r²SCAN predicts that Li2 Sb2 Th1 [P3̄m1, trigonal] (temperature: 600, carriers: holes, doping: 19) has a POP share of the total hole scattering rate at 600 K (pure crystal) of 93 %, an electrical conductivity σ computed with AMSET for 10¹⁹ cm⁻³ hole doping at 600 K of 45 S/cm, a hole deformation potential Ξh of 2.2 eV and an electronic dielectric constant supplied to AMSET of 12.0.